r²SCAN+rVV10 run on adsorbate-free Ru(0001), Si atom (in Cl3Si; bonded to 3 Cl, and to Ru of the surface) of the adsorbed product of the step SiCl4 → SiCl3* + Cl*, surface coverage 0.99 nm⁻² (remark: the product may have lower forms) finished: length of the shortest silicon–chlorine bond = 2.06 Å, maximum Si–Cl bond length = 2.18 Å, adsorbate–surface Si–Ru bond length = 2.28 Å, height z (z = 0 at the top heavy atom of the adsorbate-free surface) = 2.2 Å
r²SCAN+rVV10 run on AlN(10-10) (clean surface), Si atom (bonded to 3 Cl and Si; one of 2 alike) of intact adsorbed Si2Cl6, surface coverage 1.08 nm⁻² (remark: at best metastable, as a reacted form is lower) finished: length of the shortest silicon–chlorine bond = 2.01 Å, maximum Si–Cl bond length = 2.08 Å, length of the Si–Si bond = 2.35 Å, height z (z = 0 at the top heavy atom of the adsorbate-free surface) = 3.3 Å
r²SCAN+rVV10 run on hydroxylated wurtzite ZnO(10-10), with 3.0 terminal OH, 3.0 bridging OH and 3.0 H2O per nm², Si atom (in Cl3Si; bonded to 3 Cl, and to O of the surface) of the adsorbed product of the step O-H* + SiCl4 → O-SiCl3* + HCl, coverage 0.75 per nm² (remark: the product may have lower forms) finished: length of the shortest silicon–chlorine bond = 2.03 Å, maximum Si–Cl bond length = 2.07 Å, adsorbate–surface Si–O bond length = 1.58 Å, height z (z = 0 at the top heavy atom of the adsorbate-free surface) = 1.5 Å
r²SCAN+rVV10 run on adsorbate-free Cu(100), Si atom (in Cl3Si; bonded to 3 Cl, and to Cu of the surface) of reacted SiCl4 (split into Cl3Si (on Cu) and Cl (on Cu)), surface coverage 0.99 nm⁻² (remark: other products may be lower) finished: length of the shortest silicon–chlorine bond = 2.06 Å, maximum Si–Cl bond length = 2.15 Å, adsorbate–surface Si–Cu bond length = 2.21 Å, height z (z = 0 at the top heavy atom of the adsorbate-free surface) = 2.1 Å